Calculated properties

At the r²SCAN level, a cobalt dopant on a nickel site (CoNi) (next to 1 Ti and 7 Zn) in TiNi₃Zn₂ [P-3m1, #164] (doped with 4.17% cobalt) shows a unit-cell parameter a of 4.091 Å, a c of 9.972 Å, an average distance from the dopant site to its 8 nearest neighbors of 2.490 Å and a volume change per atom of -0.103 %.

At the HSE06 level, Na₂CdSnSe₄ [I-42m, #121] shows a unit-cell parameter a of 7.733 Å, a c of 6.881 Å, a ρ_calc of 4.787 g cm⁻³, a ⟨dNN⟩ of 2.736 Å and an average distance d_avg from Cd to the 4 nearest atoms of 2.708 Å.